formula  symmetry  method  remark  formation energy [eV per atom]
SnHg<sub>4</sub>SeTe<sub>4</sub>  I4/mmm  GGA-PBEsol  -  -0.14
SrIn2SnO6  R-3  MS1  doubtful: it includes the strain energy of another functional's geometry  -1.97
Ca<sub>2</sub>ScBiO<sub>6</sub>  Fm-3m  RPA@r²SCAN  -  -2.50
Ba<sub>2</sub>La<sub>2</sub>S<sub>5</sub>  Ima2  GGA-PBEsol  -  -2.04
RbNaPb<sub>2</sub>P<sub>2</sub>  P3m1  DFT-LDA  doubtful: it includes the strain energy of another functional's geometry  -0.26
CoNi<sub>5</sub>Cu<sub>4</sub>  P4/mmm  SOGGA  -  0.03
CeInOSe<sub>2</sub>  P4/nmm  MACE-MPA-0 (machine-learned potential)  -  -1.85
Cs<sub>2</sub>LuScS<sub>4</sub>  R-3m  GGA-PBEsol  -  -1.81